hexagonal BN, defect pair of a hydrogen interstitial defect and magnesium replacing boron, at the measured lattice, charge -1, spin 1/2, about Cs symmetry, nucleus: N with 3 B at 1.43 to 1.48 Å, 1.48 Å from the atom with the most spin, mean of 2 alike by HSE06 (remark: this charge is never the stable one) → ¹⁴N A-tensor eigenvalue of smallest magnitude 8.05 MHz, ¹⁴N A-tensor eigenvalue of intermediate magnitude 8.27 MHz, A(¹⁴N) principal value (largest in magnitude) 14.0 MHz, part of the ¹⁴N hyperfine constant a_iso due to core-electron spin polarization -1.23 MHz
wurtzite AlN in No. 186, defect pair of interstitial nitrogen and silicon replacing aluminum, charge +1, spin 1/2, about Cs symmetry, nucleus: N with 1 N at 1.35 Å and 3 Al at 1.88 to 1.96 Å, 1.35 Å from the atom with the most spin by HSE06 → ¹⁴N A-tensor eigenvalue of smallest magnitude -9.27 MHz, ¹⁴N A-tensor eigenvalue of intermediate magnitude -10.2 MHz, A(¹⁴N) principal value (largest in magnitude) 45.2 MHz, part of the ¹⁴N hyperfine constant a_iso due to core-electron spin polarization -17.5 MHz